Calculated properties

With optB88-vdW//r2SCAN+rVV10, we obtain for tricarbonyl(1,3-cyclohexadiene)ruthenium adsorbed on a full inhibitor layer of bis(dimethylamino)dimethylsilane (bound by SiMe2(NMe2)2 + H* → SiC4H12N* + C2H7N; 2.1 per nm²), less one molecule per cell, on amorphous SiO2 with 4.1 OH per nm² (1.45 nm² cell) (remark: not checked against measurements; one patch of a glass that a learned potential made; the reference layer relaxed to a lower form; the slab has a lower form) a molecular adsorption energy, E(surface + molecule) − E(surface) − E(molecule) of -0.93 eV.